| compound | case | functional | remark | result |
|---|---|---|---|---|
| a-Ga-Zn-O (cation ratio Ga:Zn = 5:1) | O atom (bonded to 2 Ga and 1 Zn; 3.76 Å from the defect) at an O vacancy holding one H (charge +1; as H on metal; the missing O was bonded to 2 Ga and 1 Zn; nearest metals Ga at 1.6 Å, Zn at 2.3 Å, Ga at 2.8 Å, Ga at 2.8 Å and Ga at 3.2 Å) | LAK on r2SCAN geometries | such values missed their lab check; a learned potential made the glass | ¹⁷O QCC (C_Q) 4.42 MHz |
| amorphous In₂O₃ (a-In₂O₃) | O atom (bonded to 4 In; 3.90 Å from the defect) at an O vacancy holding one H (charge -1; as H on metal; the missing O was bonded to 3 In; nearest metals In at 1.7 Å, In at 1.9 Å, In at 2.2 Å, In at 3.3 Å and In at 3.7 Å) | LAK on r2SCAN geometries | such values missed their lab check; a learned potential made the glass; the structure isn't a minimum in HSE06; it may ionize in a larger cell; metals trap two of the electrons, and in HSE06 such forms are almost never as stable as charge +1 | ¹⁷O QCC (C_Q) 2.46 MHz |
| a-Ga-Zn-O (cation ratio Ga:Zn = 2:1) | O atom (bonded to 3 Ga; 3.12 Å from the defect) at an O vacancy holding two H (charge 0; as two H on metals; the missing O was bonded to 2 Ga and 2 Zn; nearest metals Ga at 2.2 Å, Ga at 2.4 Å, Zn at 2.5 Å, Zn at 2.6 Å and Ga at 3.6 Å) | LAK on r2SCAN geometries | such values missed their lab check; a learned potential made the glass | ¹⁷O QCC (C_Q) 5.91 MHz |
| a-InGaZnO (In:Ga:Zn = 1:3:2) | O atom (bonded to 2 Ga and 1 Zn; 3.83 Å from the defect) at an O vacancy with one H 3.9 Å away (charge -1; as H on metal; the missing O was bonded to 1 Ga and 3 Zn; the metals nearest to the vacant site are Ga at 1.6 Å, Zn at 1.6 Å, Ga at 2.0 Å, Ga at 3.2 Å and Ga at 3.3 Å) | HSE06 on r2SCAN geometries | such values missed their lab check; a learned potential made the glass; it may ionize in a larger cell; metals trap two of the electrons, and in HSE06 such forms are almost never as stable as charge +1 | ¹⁷O QCC (C_Q) 5.05 MHz |
| amorphous In-Ga-Zn oxide (In:Ga:Zn = 1:4:1) | O atom (bonded to 3 Ga; 2.48 Å from the defect) at interstitial H (charge -1; as H on metal; nearest metals Ga at 1.7 Å, Ga at 1.8 Å, Ga at 2.6 Å, Zn at 2.7 Å and In at 3.1 Å) | HSE06 on r2SCAN geometries | such values missed their lab check; a learned potential made the glass; usually not the lowest form at this charge | ¹⁷O QCC (C_Q) 5.84 MHz |
| amorphous In-Ga oxide (In:Ga = 3:1) | O atom (bonded to 3 In and 1 Ga; 2.62 Å from the defect) at interstitial H (charge +1; as a hydroxyl; nearest metals Ga at 2.5 Å, In at 2.6 Å, In at 2.9 Å, In at 3.0 Å and In at 3.1 Å) | DFT (r2SCAN) | such values missed their lab check; a learned potential made the glass | ¹⁷O QCC (C_Q) -4.45 MHz; electric field gradient asymmetry parameter 0.47 |
| a-In-Ga-O (cation ratio In:Ga = 1:1) | O atom (bonded to 2 In and 1 Ga; 3.38 Å from the defect) at an O vacancy with one H 2.5 Å away (charge -1; as H on metal; the missing O was bonded to 3 In; the metals nearest to the vacant site are In at 1.6 Å, In at 1.9 Å, In at 2.2 Å, Ga at 3.2 Å and In at 3.5 Å) | LAK on r2SCAN geometries | such values missed their lab check; a learned potential made the glass; metals trap two of the electrons, and in HSE06 such forms are almost never as stable as charge +1 | ¹⁷O QCC (C_Q) 3.20 MHz |
| a-InGaZnO (In:Ga:Zn = 3:1:1) | O atom (bonded to 2 In and 2 Zn at 2.00 to 2.27 Å), quenched, defect-free, sample ID 5 | LAK on r2SCAN geometries | such values missed their lab check; a learned potential made the glass | ¹⁷O QCC (C_Q) 2.77 MHz |
| a-InGaZnO (In:Ga:Zn = 2:1:2) | O atom (bonded to 2 In, 1 Ga and 1 Zn; 3.46 Å from the defect) at an O vacancy holding two H (charge 0; as two H on metals; the missing O was bonded to 3 In and 1 Zn; nearest metals In at 2.0 Å, Zn at 2.1 Å, In at 2.2 Å, In at 2.3 Å and Zn at 3.6 Å) | DFT (r2SCAN) | such values missed their lab check; a learned potential made the glass | ¹⁷O QCC (C_Q) -2.18 MHz; electric field gradient asymmetry parameter 0.11 |
| a-InGaZnO (In:Ga:Zn = 1:2:1) | O atom (neighbours Ga at 1.85 Å (which has 4 O), Ga at 1.86 Å (5 O), Zn at 2.08 Å (4 O); 3.37 Å from the defect) at an O vacancy with one H 3.9 Å away (charge -1; as H on metal; the missing O was bonded to 1 In and 2 Ga; the metals nearest to the vacant site are In at 1.4 Å, Ga at 1.7 Å, Zn at 2.2 Å, Ga at 2.8 Å and Zn at 3.6 Å) | HSE06 on r2SCAN geometries | such values missed their lab check; a learned potential made the glass; metals trap two of the electrons, and in HSE06 such forms are almost never as stable as charge +1 | ¹⁷O QCC (C_Q) 4.36 MHz; electric field gradient asymmetry parameter 0.60 |
| a-In-Zn-O (cation ratio In:Zn = 1:5) | O atom (bonded to 2 In and 1 Zn at 1.95 to 2.06 Å), quenched, defect-free, sample ID 3 | r2SCAN with semicore states | such values missed their lab check; a learned potential made the glass | ¹⁷O QCC (C_Q) 5.36 MHz |
| amorphous In-Ga-Zn oxide (In:Ga:Zn = 3:2:1) | O atom (bonded to 2 In and 1 Ga; 3.49 Å from the defect) at an O vacancy (charge +2; the missing O was bonded to 1 In, 2 Ga and 1 Zn; nearest metals In at 2.3 Å, Ga at 2.3 Å, Ga at 2.4 Å, Zn at 2.9 Å and Ga at 3.0 Å) | DFT (r2SCAN) | such values missed their lab check; a learned potential made the glass | ¹⁷O QCC (C_Q) 4.80 MHz; electric field gradient asymmetry parameter 0.50 |
| a-In-Zn-O (cation ratio In:Zn = 1:2) | O atom (bonded to 2 In and 2 Zn; to 1 In and 3 Zn without the defect; 1.95 Å from the defect) at an O vacancy holding one H (charge -1; as H on metal; the missing O was bonded to 3 In and 2 Zn; nearest metals In at 1.8 Å, Zn at 2.1 Å, In at 2.3 Å, In at 2.8 Å and Zn at 2.9 Å) | LAK on r2SCAN geometries | such values missed their lab check; a learned potential made the glass; it may ionize in a larger cell; metals trap two of the electrons, and in HSE06 such forms are almost never as stable as charge +1 | ¹⁷O QCC (C_Q) 0.91 MHz |
| amorphous In-Zn oxide (In:Zn = 5:1) | O atom (bonded to 3 In and 1 Zn; 3.10 Å from the defect) at interstitial H (charge -1; as a hydroxyl; nearest metals Zn at 2.6 Å, In at 2.6 Å, In at 2.7 Å, In at 2.8 Å and In at 2.8 Å) | LAK on r2SCAN geometries | such values missed their lab check; a learned potential made the glass; it may ionize in a larger cell; metals trap two of the electrons, and in HSE06 such forms are almost never as stable as charge +1; includes a lasting rearrangement of the glass | ¹⁷O QCC (C_Q) 2.58 MHz |
| a-In-Ga-O (cation ratio In:Ga = 1:5) | O atom (bonded to 3 Ga; 1.68 Å from the defect) at interstitial H (charge -1; as a hydroxyl; nearest metals Ga at 2.2 Å, In at 2.6 Å, Ga at 2.8 Å, Ga at 2.8 Å and Ga at 3.1 Å) | HSE06 on r2SCAN geometries | such values missed their lab check; a learned potential made the glass; metals trap two of the electrons, and in HSE06 such forms are almost never as stable as charge +1; includes a lasting rearrangement of the glass | ¹⁷O QCC (C_Q) 3.65 MHz |
| a-Ga-Zn-O (cation ratio Ga:Zn = 1:5) | O atom (bonded to 4 Zn; 3.66 Å from the defect) at an O vacancy with one H 2.3 Å away (charge -1; as H on metal; the missing O was bonded to 1 Ga and 3 Zn; the metals nearest to the vacant site are Zn at 1.3 Å, Ga at 1.5 Å, Zn at 2.0 Å, Zn at 2.4 Å and Zn at 3.5 Å) | HSE06 on r2SCAN geometries | such values missed their lab check; a learned potential made the glass; metals trap two of the electrons, and in HSE06 such forms are almost never as stable as charge +1 | ¹⁷O QCC (C_Q) 2.43 MHz |